Calculated properties

Within PBEsol on rescaled r²SCAN geometries, a free-standing [100] NW (diameter 1.34 nm) of tetragonal Os<sub>2</sub>Al<sub>3</sub> (space group I4/mmm) (32 atoms per repeat, as Al19Os13, 300 K, current along the wire) (remark: not checked against measurements; functionals differ widely on its moments; its moments gain little, and may vanish with more k-points) is found to have a ballistic conductance of 11.9 G₀, a ballistic conductance per cross-sectional area of 0.655 ×10¹⁵ S/m², a ratio to the bulk's ballistic conductance per area of 1.18 and a ratio to the bulk's conductivity (at the same constant relaxation time) of 0.843.
A free-standing [110] NW (diameter 0.87 nm) of cubic Co (space group Fm-3m) (14 atoms per repeat, 300 K, current along the wire) was studied in RPBE on rescaled PBEsol geometries (remark: not checked against measurements; a lower magnetic state may have been missed), where its ballistic conductance (Fermi level shifted by -0.2 eV) equals 12.4 G₀, its ballistic conductance (Fermi level shifted by -0.1 eV) equals 11.6 G₀, its ballistic conductance (Fermi level shifted by +0.1 eV) equals 10.1 G₀ and its ballistic conductance (Fermi level shifted by +0.2 eV) equals 11.1 G₀.
A free-standing [2-1-10] NW (diameter 0.87 nm) of hexagonal Pd<sub>2</sub>Si (space group P-62m) (27 atoms per repeat, as Pd18Si9, 300 K, current along the wire) was studied in PBEsol + non-self-consistent spin-orbit coupling on rescaled r²SCAN geometries (remark: not checked against measurements; partly reconstructed from the ideal cut; very sensitive to the Fermi level), where its ballistic conductance equals 3.15 G₀, its ballistic conductance per cross-sectional area equals 0.420 ×10¹⁵ S/m², its ratio to the bulk's ballistic conductance per area equals 1.20 and its ratio to the bulk's conductivity (at the same constant relaxation time) equals 0.985.
A free-standing [100] NW (diameter 1.24 nm) of tetragonal TaAs (space group I4<sub>1</sub>md) (24 atoms per repeat, as Ta12As12, 300 K, current along the wire) was studied in r²SCAN (remark: not checked against measurements; partly reconstructed from the ideal cut; magnetic here, unlike the bulk, perhaps spuriously; another spin state competes; another spin state is nearly tied, and may conduct very differently), where its ballistic conductance equals 2.14 G₀, its ballistic conductance per cross-sectional area equals 0.137 ×10¹⁵ S/m², its ratio to the bulk's ballistic conductance per area equals 3.36, its ratio to the bulk's conductivity (at the same constant relaxation time) equals 1.14 and its share of the ballistic conductance in the majority spin channel equals 46 %.